r2SCAN, from the optical spectrum predicts that Al2 Y1 (space group P6₃/mmc) has a plasma frequency ωp of the free electrons of 3.92 eV. HSE06+D3 gives Br2 Cs1 I1 Pb1 (space group Imma) a ΔEf of -1.31 eV per atom. r2SCAN gives Ca1 Na2 O4 Si1 (space group P2₁3) a calculated min. direct gap of 4.18 eV. r2SCAN+rVV10, harmonic predicts that Ba2 O4 Ti1 (space group Cmcm) has a lowest zone-centre optical mode frequency calculated with r2SCAN (negative if imaginary) of 48 1/cm, a highest optical phonon frequency at the Gamma point calculated with r2SCAN without LO/TO splitting of 597 1/cm, a lowest cell-doubling phonon frequency (r2SCAN, negative if imaginary) of 31 1/cm, a phonon ω_min (r2SCAN, negative if imaginary, else 0) of 0 1/cm, a maximum phonon energy ħω_max (r²SCAN) of 743 1/cm and a ⟨ωph⟩ (r2SCAN) of 281 1/cm. r2SCAN predicts that Be2 Se4 Th1 (space group Cccm) (temperature: 300, grain: 50) has a r2SCAN BTE 4ph share of heat-carrying phonon scattering at T = 300 K of 3 %, a r2SCAN BTE mean free path Λ50 at 50% thermal conductivity accumulation at 300 K of 42.2 nm and a fraction of bulk lattice thermal conductivity retained at a grain size of 50 nm at 300 K (r2SCAN) of 51 %. Boltzmann equation in PET-MAD, on a structure that the potential relaxed and DFT didn't predicts that GeSi (space group Pmma) (temperature: 300) has a MLIP-BTE ⟨κ_lat⟩ at 300 K of 40.15 W/(m K), a BTE-calculated κ_latt in the direction of easiest heat flow at 300 K (ML interatomic potential) of 47.12 W/(m K), a min. principal κL (300 K, BTE, MLIP) of 28.13 W/(m K), a ratio of κL along the most conductive direction to that along the least conductive at 300 K (Boltzmann transport, ML interatomic potential) of 1.67, a mean lattice contribution to the thermal conductivity at 300 K with all elements monoisotopic (Boltzmann equation, machine-learnt potential) of 44.68 W/(m K) and a mean frequency-normalised phonon linewidth at 300 K from MLIP-based Boltzmann transport of 0.4 %. PBE gives Na2Ge2AsP (space group R3m) a V/N of 23.5 Å³/atom. r2SCAN gives Cd2 Hg1 Pd1 (space group I4/mmm) a total magnetic moment per atom of 0.00 Bohr magnetons per atom. DD-RSH-CAM with spin-orbit coupling predicts that Bi1 O6 Sr2 Ta1 (space group P2₁/c) has a calculated electronic band gap of 3.60 eV. r2SCAN, averaged at 300 K gives Br5 Cs1 Sn2 (space group I4/mcm) a ⟨mh*⟩ of 3.465 m_e. r2SCAN gives Au1 Ca5 Ga2 (space group I4/mcm) a V/N of 28.5 Å³/atom. r2SCAN+rVV10 predicts that Au1 Cs1 I2 (space group Pnma) has a calculated electronic band gap of 2.97 eV.